HSE06 gives KPd2Se3 [P-3m1] a calculated Eg^dir of 1.30 eV and a calculated band gap in the presence of spin-orbit coupling of 1.14 eV.
r2SCAN, against HSE06's band edges gives the point defect Cu_In in ordered In0.5Al0.5N [Pmc21] a donor ionization energy ΔED from the conduction band edge of 2.00 eV, an acceptor ionisation energy (EA − EV) of 1.45 eV and a depth of the deepest CTL from the closest band edge of 1.05 eV.
a hydrogen-like model (on r2SCAN's band mass) gives interstitial Li in MgF2 [Pbcn] (remark: a hydrogen-like estimate) a donor ionization energy ΔED from the conduction band edge of 0.25 eV and a depth of the deepest CTL from the closest band edge of 0.25 eV.
rev-vdW-DF2 gives NdZnI [P-3m1] a formation energy of -0.87 eV atom⁻¹.
r2SCAN predicts that rock-salt calcium telluride [Fm-3m] has a formation energy of -1.92 eV atom⁻¹. In the lab, it shows a formation enthalpy of -263.6 kJ/mol (B1, 298.15 K).
r2SCANh gives Bi12MnIn3O28 [P1] a calculated electronic band gap of 1.00 eV.
PBEsol predicts that Th2Tl [I4/mcm] has a volume per atom of 29.9 Å3/atom.
r2SCAN gives CdAlBiTe [R3m] a formation energy of -0.29 eV atom⁻¹.
PBEsol predicts that the (111) facet of Ti6ZnSb [Pm-3] has a vacuum work function of 3.68 eV.
HSE06 gives SrCa2WN4 [Pbca] a calculated Eg^dir of 3.72 eV and a calculated band gap in the presence of spin-orbit coupling of 3.71 eV.
HSE06 predicts that CsDyZnTe3 [Cmcm] (remark: 4f levels left out) has a calculated Eg^dir of 2.13 eV and a calculated band gap in the presence of spin-orbit coupling of 1.90 eV. In the lab, it shows a band gap of 2.12 eV (approximate value) and a band gap of 2.12 eV (orthorhombic, approximate).
r2SCAN+U predicts that Cu5Cr2O10 [P-1] has a maximum local moment m_max of 0.67 Bohr magnetons, a saturation magnetisation μ_0M_s of 0.00 T and an E(lowest non-FM order) − E(FM) of -74 meV per magnetic atom.
r2SCAN gives Ge3As2P [C2/m] a calculated electronic band gap of 0.94 eV.
r2SCAN+rVV10 predicts that MoSb2O4(TeO3)2 [C2/c] has a rigidity modulus of 14 GPa and an E-modulus of 38 GPa.
an optimally tuned hybrid with spin-orbit coupling predicts that potassium calcium bromide (KCaBr3) [Pnma] has a calculated electronic band gap of 7.83 eV.
r2SCAN gives Li2B [P-3m1] a density of 0.94 g/cm3, an energy relative to competing phases of 50 meV atom⁻¹, an energy of cohesion of 3.23 eV atom⁻¹ and a total DOS at the Fermi energy of 0.26 per eV per atom.